formula, system, theory, remark, smallest of the three pseudocubic lattice parameters [angstrom], middle pseudocubic lattice parameter [angstrom], long-axis lattice parameter of the pseudocubic cell [angstrom]
antipolar Pbca-HfO2 with 12.5% of the host cations replaced by gadolinium and 3.12% of the oxygen sites left vacant to compensate, "polar-phase (111) in-plane lattice, ε∥ = +2%, this phase in its lowest-energy epitaxial orientation, single quasirandom Hf28Gd4O62 supercell", r²SCAN, not checked against measurements, 5.115, 5.172, 5.282
t-phase Hf0.25Zr0.75O2 (P42/nmc) with 6.25% Y (cation-site basis) and 1.56% compensating O vacancies (O-site basis), "zero external stress, random alloy modelled by one Zr23Hf7Y2O63 SQS", DFT-LDA, -, 5.038, 5.048, 5.093
t-HfO2 (space group P42/nmc) with 3.12% of the anion sites occupied by Se, Hf32O62Se2 cell at its equilibrium lattice parameters, r²SCAN, "not checked against measurements; the tetragonal cell is distorted, and is tetragonal only on average", 5.127, 5.133, 5.318
antipolar orthorhombic (Pbca) ZrO2 with N on 3.12% of the anion sites and F on 3.12% of the anion sites, "stress-free, Zr32O60N2F2 cell", GGA-PBEsol, not checked against measurements, 5.034, 5.089, 5.247
tetragonal (P42/nmc) HfO2 with Sc on 12.5% of the cation sites and W on 6.25% of the cation sites, "stress-free, one quasi-random Hf26Sc4W2O64 cell", DFT-LDA, "not checked against measurements; the tetragonal cell is distorted, and is tetragonal only on average", 5.002, 5.026, 5.101
"La,V co-doped antipolar orthorhombic Pbca ZrO2 with 9.38% La and 9.38% V on the cation sites", "zero external stress, random alloy modelled by one Zr26La3V3O64 SQS", GGA-PBEsol, not checked against measurements, 5.055, 5.108, 5.274
monoclinic (P21/c) Hf0.5Zr0.5O2 with Sr on 6.25% of the cation sites and Ta on 12.5% of the cation sites, "stress-free, one quasi-random Hf13Zr13Ta4Sr2O64 cell", r2SCAN+rVV10, not checked against measurements, 5.128, 5.217, 5.278
HfO2 with the monoclinic P21/c structure and dual cation substitution by Ba (6.25%) and Ta (12.5%), "zero external stress, random alloy modelled by one Hf26Ta4Ba2O64 SQS", HSE, not checked against measurements, 5.149, 5.200, 5.417
monoclinic (P21/c) Hf0.5Zr0.5O2 with Al on 6.25% of the cation sites and F on 3.12% of the anion sites, "stress-free, one quasi-random Hf15Zr15Al2O62F2 cell", r²SCAN, not checked against measurements, 5.124, 5.154, 5.334
antipolar Pbca-Hf0.5Zr0.5O2 with 3.12% of the host cations replaced by strontium and 1.56% of the oxygen sites left vacant to compensate, "polar-phase (001) in-plane lattice, ε∥ = +1%, this phase in its lowest-energy epitaxial orientation, single quasirandom Zr16Hf15SrO63 supercell", r²SCAN, not checked against measurements, 5.007, 5.108, 5.331
"Ge,Sn co-doped antipolar orthorhombic Pbca ZrO2 with 3.12% Ge and 3.12% Sn on the cation sites", "zero external stress, random alloy modelled by one Zr30GeSnO64 SQS", r2SCAN+rVV10, not checked against measurements, 5.027, 5.074, 5.243
"vacancy-compensated P42/nmc HfO2 with 12.5 cation% La and 3.12% of the O sites empty (dopants filling adjacent cation layers in sequence, layer normal along c of the polar phase)", Hf28La4O62 cell at its equilibrium lattice parameters, r²SCAN, "not checked against measurements; the tetragonal cell is distorted, and is tetragonal only on average", 5.133, 5.182, 5.205